Simulation summary

| Crystal | Symmetry | Case | Theory | κ-weighted median phonon group velocity for transport along the most conductive direction [km s⁻¹] | Median relaxation time of heat-carrying phonons along the highest-κ direction [ps] |
|---|---|---|---|---|---|
| Ba₂LaInS₅ | Cmc2₁, orthorhombic | T/K = 600 | r²SCAN+rVV10 | 1.3 | 2.3 |
| LiBeN | P21/c | at 300 K | r2SCAN | 5.0 | 3.9 |